{"formula": "SiH(NMe2)3 adsorbed on bare anatase TiO2(101)", "case": "coverage 0.86 per nm², intact", "xc": "rev-vdW-DF2//r2SCAN+rVV10", "remark": "not checked against measurements; at best metastable, as a reacted form is lower in r2SCAN+rVV10", "electronic adsorption energy ΔE_ads, exothermic negative [eV]": -1.19}
{"formula": "acidic Si–O hydrolysis (cluster: Si(OSiH3)(OH)2-OSiH3, model for: SiO2, etchant: aq. H3O⁺)", "case": "3 further explicit waters, etchant at 1 mol/L, associative path", "xc": "ωB97M-V/SMD//B3LYP-D4", "remark": "this method missed its lab check; probably too high, as the hydronium must stay beside the bond", "E_elec(RC) rel. to isolated reactants [kJ/mol]": -37.8, "electronic energy of the first saddle point (Si–O bond formation) measured from the separated reactants [kJ/mol]": 8.0, "electronic energy of formation of the first intermediate (adduct) from the isolated reactants [kJ/mol]": 2.9, "relative electronic energy of TS2 (H transfer, separated reactants as zero) [kJ/mol]": 14.4, "electronic energy of the second intermediate (adduct) relative to the isolated reactants [kJ/mol]": 8.8, "relative electronic energy of TS3 (Si–O scission with H transfer, separated reactants = 0) [kJ/mol]": 19.2}
{"formula": "gas-phase dissociation TaCl4(NC4H8)⁺ → TaCl4 + NC4H8⁺ (rearranged)", "case": "ligand: pyrrolidino", "xc": "ωB97M-V//ωB97X-D3(BJ)", "remark": "not checked against measurements", "dissociation energy D_0 [eV]": 0.09}
{"formula": "diamond cubic Si", "sg": "Fd-3m", "case": "substitutional O dopant, charge +1, C2v symmetry, local vibrational mode: the highest of 2, an asymmetric Si-O-Si stretch", "xc": "PBEsol at r2SCAN's lattice", "harmonic mode frequency ω (64-site supercell, Brillouin zone sampled at one point) [cm^-1]": 746}
{"formula": "third transition state (TS3) in the mechanism by which HBr breaks the In–As bond of In(OH)2(H2O)-AsH2 (a cluster representing InAs) in water", "case": "3 further explicit waters, etchant at 1 mol/L, its parts already together, a path on which the metal first binds the new group; at this point: In-As breaks", "xc": "ωB97M-V/SMD//B3LYP-D4", "WBI(In–As_leaving)": 0.19, "IAO net charge q(In) of the central atom [e]": 1.38, "charge of the departing As atom in the intrinsic atomic orbital basis [e]": 0.17}
{"formula": "transformation of Si(OH)3(NHBH2) plus H2O into BH2(NH2) plus Si(OH)4 under aqueous conditions", "case": "undissociated molecules at 1 mol/L in pure water, no explicit solvent", "xc": "ωB97M-V/SMD//B3LYP-D4", "remark": "checked against only a few measurements", "ΔG_rxn at 25 °C [kJ/mol]": -57.4, "Eel(products) − Eel(reactants) [kJ/mol]": -45.7}
{"formula": "amorphous 10:1:1 indium-gallium-zinc oxide", "case": "In atom (with a share of the trapped electrons; neighbours O at 2.10, 2.13, 2.16 and 2.35 Å; nearest metal In at 2.83 Å; 3.87 Å from the defect) at interstitial H (charge -1; as a hydroxyl; nearest metals Ga at 2.4 Å, In at 2.8 Å, In at 3.0 Å, In at 3.1 Å and In at 3.1 Å)", "xc": "DFT-r2SCAN", "remark": "a learned potential made the glass; metals trap two of the electrons, and in HSE06 such forms are almost never as stable as charge +1; includes a lasting rearrangement of the glass", "ns(defect) − ns(no defect) within the same atom's sphere": 0.08}
{"formula": "dissociation of adsorbed CH3C(C)N into CH2C(C)N* and H* on Al-terminated Al3Ta(110)", "xc": "harmonic transition-state theory on RPBE//rev-vdW-DF2", "log10(kf/s⁻¹) at 200 °C": -3.4, "log10(kf/s⁻¹) at 300 °C": -0.7, "log10(kf/s⁻¹) at 400 °C": 1.3, "log10 of the reverse reaction rate per site in s⁻¹ at unit coverages and 300 °C": 7.1}
{"formula": "Zr-substituted wurtzite AlN (cation-site fraction 6.25%) with compensating cation vacancies (cation-site fraction 2.08%)", "case": "(0001) film at +1% biaxial strain, one quasi-random Al44Zr3N48 cell, single domain", "xc": "r2SCAN+rVV10", "remark": "this method missed its lab check", "d33,f along the film normal [pm/V]": 7.65}
{"formula": "4H-SiC", "sg": "P63mc", "case": "F on C's site, 4H polytype, charge 0, spin 1/2, on the quasi-cubic site of C, about Cs symmetry, nucleus: F with 1 Si at 1.65 Å, part of the defect, 2.27 Å from the atom with the most spin", "xc": "DFT-HSE06", "Voronoi spin population of the atom [electrons]": 0.019, "s-orbital spin population in the atom's PAW sphere [electrons]": 0.002, "p-projected spin magnetization within the atom's PAW sphere [electrons]": 0.006}
{"formula": "reaction NiCl2(g) + Si2H6(g) → Ni(SiH3)Cl(g) + SiH3Cl(g)", "xc": "ωB97X-D3(BJ)", "entropy change of the reaction at 298 K and 1 bar [J/(mol K)]": 28.4, "ΔZPE_rxn [kJ/mol]": 0.5}
{"formula": "Cu–As pair (neutral atoms, isolated)", "case": "lowest electronic state found, head-on collision, by centre-of-mass energy", "xc": "scalar-relativistic ωB97M-V", "remark": "not checked against measurements", "minimum internuclear distance at a collision energy of 1 eV [Å]": 1.710, "minimum internuclear distance at a collision energy of 3 eV [Å]": 1.621, "minimum internuclear distance at a collision energy of 10 eV [Å]": 1.449, "minimum internuclear distance at a collision energy of 30 eV [Å]": 1.240, "minimum internuclear distance at a collision energy of 100 eV [Å]": 0.998, "minimum internuclear distance at a collision energy of 300 eV [Å]": 0.791}
{"formula": "the reaction cyclo[CCCH2CH2CH(O)CH]* → CCH2CH2CH(O)CHC* on W(110)", "xc": "rev-vdW-DF2", "remark": "not checked against measurements", "reaction energy relative to isolated adsorbed species, without coadsorbate interactions [eV]": -0.34}
{"formula": "clean (111) facet of Cu", "case": "reaction AlMe3 → AlMe2* + Me* (AlMe3 = trimethylaluminium), 0.88 nm² cell, gas at 10 Pa", "xc": "transition-state theory on optB88-vdW//r2SCAN+rVV10", "remark": "r2SCAN+rVV10 missed its lab check on sticking probabilities; a lower path may exist; the product can fall back, so it assumes a further step that takes 1 s", "log₁₀ of the net reaction rate per surface site (s⁻¹) at 150 °C, side reactions ignored": -4.8, "log₁₀ of the net reaction rate per surface site (s⁻¹) at 250 °C, side reactions ignored": -6.3, "log₁₀ of the net reaction rate per surface site (s⁻¹) at 350 °C, side reactions ignored": -7.3, "log₁₀ of the net reaction rate per surface site (s⁻¹) at 450 °C, side reactions ignored": -8.0}
{"formula": "cyclic C(C(CH2)2)CH(O)CHC(CH)CHCH adsorbed on Ru(0001)", "xc": "optB88-vdW//rev-vdW-DF2", "remark": "the same calculation in rev-vdW-DF2 missed its lab check", "energy of formation from CH4(g), H2O(g) and H2(g) [eV]": 8.31}
{"formula": "cyclopentadienyl formation via cyclo[CH(SiH2)CHCHCHCH]* → C5H5* + SiH2* on MnP-type RhSi(011) with Si termination (lattice constants b < a < c)", "xc": "harmonic transition-state theory on RPBE//rev-vdW-DF2", "log10(kf/s⁻¹) at 200 °C": 6.9, "log10(kf/s⁻¹) at 300 °C": 8.2, "log10(kf/s⁻¹) at 400 °C": 9.1, "log10 of the reverse reaction rate per site in s⁻¹ at unit coverages and 300 °C": 9.5}